Simulation summary

Q: What does rVV10 give for ordered SnCdS₀.₅TeSe₀.₅ (Pm, no. 6) (cell parameters taken from Sn₂Ge₂STe₂Se)?
A: The N(E) within ~0.2 eV of E_F is 0.131 states/eV per atom.